First-principles data

Within PET-OMat-S (machine-learned potential), a neutral Pd-on-Si antisite (5-fold site) in ZrPd2Si2 in Cmc21 (30-atom cell, from the pure elements) is found to have an E_f of 1.4 eV.